Calculated properties

crystal	space group	system	method	remark	result
beta-acetonitrile (ethanenitrile)	Cmc2_1, orthorhombic	+3% uniaxial strain along [010]	HSE06+D3	-	mean transverse strain -0.819 %
Cr2FePtNi2	P4mm, tetragonal	-	MACE-MPA-0 (machine-learned potential)	-	shear modulus (Hill average) 89.76 GPa; Young's modulus (Hill average) 228.9 GPa; elastic constant C11 291.3 GPa; elastic constant C12 50.25 GPa; elastic constant C13 145.5 GPa; elastic constant C33 286.6 GPa
CBr2Se4	Pna2_1, orthorhombic	at 1.5 GPa	DD-RSH-CAM	-	computed band gap 2.26 eV
Mn3PdNi4	Pmm2	-	PET-OMat-S (machine-learned potential)	not the ground state; without LO-TO splitting	highest zone-center phonon frequency 254 cm⁻¹
C6H7NO3	P21/m	-	r2SCAN+rVV10	-	computed smallest direct gap 3.601 eV
Fe2CoPd9	P4/mmm, tetragonal	+4.5% shear strain between [001] and [100]	PBEsol	-	density of states within about 0.4 eV of the Fermi level 1.138 states/eV per atom; spin polarisation near the Fermi level -53.15 %; largest spin moment on one atom 3.229 μB; energy relative to the unstrained cell 9.623 meV/atom; shear stress 4.949 GPa
PbSi6C3Ge4	Imm2, orthorhombic	-	r2SCAN	-	density 4.668 g/cm³; mean distance to the nearest neighbour 2.142 Å; lattice constant a 3.289 Å; lattice constant b 3.548 Å; lattice constant c 42.81 Å; mean distance from the Pb site to its 2 nearest neighbours 2.432 Å
TiNi6As	P4/mmm, tetragonal	-	SG4	-	density of states within about 0.2 eV of the Fermi level 0.546 states/eV per atom